Calculated properties

Q: What does r2SCAN meta-GGA give for Y$_4$Ru$_3$Rh (space group P4/mmm, #123)?
A: The lattice parameter a is 4.802 Å and the c-axis lattice parameter is 6.795 Å.

Task: estimate the DFT (PBEsol) result for Mn substituting for Au in Nb3Au2 (space group I4/mmm) (1 in 10).
Answer: lattice parameter a 3.360 Å, c-axis lattice parameter 15.17 Å, average distance from the impurity site to the 14 nearest atoms 2.977 Å and change in average atomic volume -0.760 %

Q: What does r²SCAN+D3(BJ) give for Hf$_2$Ta$_2$S$_5$Se$_3$ (space group P3m1, #156)?
A: The lattice parameter a is 3.545 Å and the c-axis lattice parameter is 24.06 Å.

Q: What does r2SCAN meta-GGA give for a Cu-for-Al substitution in purple gold (AuAl$_2$) (1 in 32)?
A: The lattice parameter a is 6.005 Å, the average distance from the impurity site to the 4 nearest atoms is 2.646 Å and the change in average atomic volume is -0.243 %.

Task: estimate the r2SCAN meta-GGA result for La$_5$Ag$_4$Al (space group P4/mmm, #123).
Answer: lattice parameter a 3.793 Å and c-axis lattice parameter 19.28 Å

Task: estimate the HSE06+D3 result for Ga2Se5 (space group C2/m).
Answer: lattice parameter a 12.83 Å, b 3.766 Å, c-axis lattice parameter 9.329 Å, mass density 4.889 g/cm^3, mean distance to the closest neighbouring atom 2.416 Å and angle between the a and c axes of the conventional cell 126.4 deg

Task: estimate the HSE06 hybrid DFT result for Rb$_2$CdF$_4$ (space group I4/mmm, #139).
Answer: lattice parameter a 4.447 Å, c-axis lattice parameter 14.00 Å, mass density 4.312 g/cm^3, mean distance to the closest neighbouring atom 2.369 Å and smallest interatomic separation 2.217 Å
When it is measured, a = 4.414, c = 13.98 Å (K2NiF4 type).

Task: estimate the r2SCAN meta-GGA result for Lu substituting for Y (13-fold site) in Y4Rh3Au (space group P4/mmm) (1 in 16).
Answer: lattice parameter a 3.431 Å, c-axis lattice parameter 14.03 Å, average distance from the impurity site to the 13 nearest atoms 3.148 Å and change in average atomic volume -0.428 %

Task: estimate the r2SCAN meta-GGA result for a Sn-for-Al substitution in Ni$_5$Al (space group P$\bar{6}$2m, #189) (1 in 6).
Answer: lattice parameter a 4.340 Å, c-axis lattice parameter 4.058 Å, average distance from the impurity site to the 12 nearest atoms 2.566 Å and change in average atomic volume 1.724 %

Q: What does DFT (PBEsol) give for a (010) thin film of Ba$_2$YS$_3$ (about 13 Å thick (on the ordered crystal's own axes))?
A: The lattice parameter a is 7.290 Å, the b is 7.437 Å, the mean distance to the closest neighbouring atom is 2.799 Å and the thickness between the outermost atoms is 10.80 Å.

Q: What does r²SCAN+D3(BJ) give for Ta2Mo2S5Se3 (space group P3m1)?
A: The lattice parameter a is 3.296 Å and the c-axis lattice parameter is 25.05 Å.

Q: What does r2SCAN meta-GGA give for a Sb-for-Si substitution in Co$_3$Si (space group P6$_3$/mmc, #194) (1 in 6)?
A: The lattice parameter a is 4.945 Å, the c-axis lattice parameter is 3.959 Å, the average distance from the impurity site to the 12 nearest atoms is 2.522 Å and the change in average atomic volume is 3.470 %.

Q: What does HSE06 hybrid DFT give for Hg$_2$Mo$_2$O$_7$ (space group P2/c, #13)?
A: The lattice parameter a is 6.023 Å, the b is 4.011 Å and the c-axis lattice parameter is 14.87 Å.

Task: estimate the r2SCAN meta-GGA result for Mn substituting for Co (site 3 of 5) in RuCo5Ni4 (space group Pm) (10% Mn).
Answer: lattice parameter a 4.312 Å, b 4.080 Å, c-axis lattice parameter 6.683 Å, average distance from the impurity site to the 12 nearest atoms 2.526 Å and change in average atomic volume 1.133 %

Q: What does r2SCAN meta-GGA give for a Sb-for-Ge substitution in La$_2$Ni$_4$GeP$_3$ (space group P$\bar{4}$m2, #115) (1 in 4)?
A: The lattice parameter a is 4.106 Å, the c-axis lattice parameter is 9.453 Å, the average distance from the impurity site to the 4 nearest atoms is 2.442 Å and the change in average atomic volume is 1.367 %.

Q: What does r2SCAN meta-GGA give for an Au-for-Ni substitution in HfPt$_2$Ni (space group P4/mmm, #123) (12.5% Au)?
A: The lattice parameter a is 3.955 Å, the c-axis lattice parameter is 3.901 Å, the average distance from the impurity site to the 12 nearest atoms is 2.836 Å and the change in average atomic volume is 1.523 %.

Q: What does r2SCAN meta-GGA give for a Ca-for-Ba substitution in Ba$_2$Sr$_2$Zn (space group I4/mmm, #139) (25% Ca)?
A: The lattice parameter a is 4.110 Å, the c-axis lattice parameter is 27.38 Å, the average distance from the impurity site to the 13 nearest atoms is 3.924 Å and the change in average atomic volume is -5.362 %.

Q: What does r2SCAN meta-GGA give for a Cd-for-Al substitution (site 2 of 2) in Sc$_{12}$InAl$_3$ (space group P4/mmm, #123) (1 in 6)?
A: The lattice parameter a is 4.463 Å, the c-axis lattice parameter is 17.84 Å, the average distance from the impurity site to the 12 nearest atoms is 3.171 Å and the change in average atomic volume is 0.665 %.

Q: What does r2SCAN meta-GGA give for CaCo2B2N (space group I4/mmm)?
A: The lattice parameter a is 3.445 Å, the c-axis lattice parameter is 10.41 Å, the mass density is 5.204 g/cm^3, the mean distance to the closest neighbouring atom is 1.819 Å and the smallest interatomic separation is 1.440 Å.

Task: estimate the r2SCAN meta-GGA result for YRhAu2 (space group I-4m2).
Answer: lattice parameter a 4.203 Å, c-axis lattice parameter 8.307 Å, mass density 13.26 g/cm^3, mean distance to the closest neighbouring atom 2.954 Å and smallest interatomic separation 2.954 Å

Task: estimate the DFT (PBEsol) result for Ho$_2$CN$_2$O$_2$ (space group P$\bar{3}$m1, #164).
Answer: lattice parameter a 3.680 Å, c-axis lattice parameter 8.086 Å, mass density 7.039 g/cm^3, mean distance to the closest neighbouring atom 1.792 Å and average distance between each N atom and its closest neighbour 1.233 Å

Q: What does HSE06 hybrid DFT give for CaPb2Te3 (space group Immm)?
A: The lattice parameter a is 4.581 Å, the b is 6.476 Å, the c-axis lattice parameter is 13.78 Å, the mass density is 6.802 g/cm^3, the mean distance to the closest neighbouring atom is 3.223 Å and the smallest interatomic separation is 3.208 Å.

Q: What does DFT (PBEsol) give for a W-for-Mn substitution in VMnRuCo (space group F$\bar{4}$3m, #216) (1 in 8)?
A: The lattice parameter a is 5.836 Å, the average distance from the impurity site to the 8 nearest atoms is 2.525 Å and the change in average atomic volume is 1.248 %.

Task: estimate the r2SCAN meta-GGA result for a Sn-for-Al substitution (next to 6 Al, 1 Cu, 1 Pt and 4 W) in W$_4$PtCuAl$_{10}$ (space group Fmmm, #69) (1 in 20).
Answer: lattice parameter a 7.623 Å, b 7.635 Å, c-axis lattice parameter 16.56 Å, average distance from the impurity site to the 12 nearest atoms 2.858 Å and change in average atomic volume 1.762 %